Computed values

- Cu₂HgGeSe₂S₂ in C2, (100) slab, outermost layer a half-occupied layer of Cu, subsurface Se: r2SCAN meta-GGA E_surf 0.3 J/m2
- Rb₅InPb₈ in R3̄m, (011̄2) slab, outermost layer Rb (out of RbPb), subsurface Pb (out of RbPb) and Rb: r2SCAN meta-GGA E_surf 0.2 J/m2